{"formula": "9R-BaRuO3", "sg": "R-3m, No. 166", "xc": "PBEsol+U", "static dielectric constant": 54}
{"formula": "MnGa2F6", "sg": "C2/c, No. 15", "xc": "r2SCAN+U and HSE06", "static dielectric constant": 7}
{"formula": "scheelite-type HfSiO4", "sg": "I4_1/a, No. 88", "xc": "r2SCAN", "static dielectric constant": 14, "experiment": "HfSiO4 (amorphous): static permittivity 15"}
{"formula": "ordered W0.25Mo0.75S2", "sg": "P-6m2, No. 187", "xc": "r2SCAN and r2SCAN+rVV10", "static dielectric constant": 12}
{"formula": "Sr4(CN2)N2", "sg": "Pnma, No. 62", "xc": "r2SCAN", "static dielectric constant": 19}
{"formula": "BaAg2Te2", "sg": "Pnma, No. 62", "xc": "r2SCAN and r2SCAN+rVV10", "static dielectric constant": 16}
{"formula": "MgIn2Te2Se2", "sg": "C2, No. 5", "xc": "r2SCAN and r2SCAN+rVV10", "static dielectric constant": 10}
{"formula": "ordered Hf0.5Ti0.5S2", "sg": "C2/m, No. 12", "xc": "r2SCAN and r2SCAN+rVV10", "static dielectric constant": 204}